First-principles data

When Ge_Si in SrCu₃Si₂ (#194) (substituted fraction x = 1/12) is calculated with WC, the electronic DOS in a window of about ±0.4 eV centered on the Fermi energy is 0.371 states/eV per atom.
We ran DFT-PBEsol on Ge_Al (next to 12 Al) in CuAl₄ (#139) (substituted fraction x = 1/20) and found that its electronic DOS in a window of about ±0.4 eV centered on the Fermi energy is 0.333 states/eV per atom.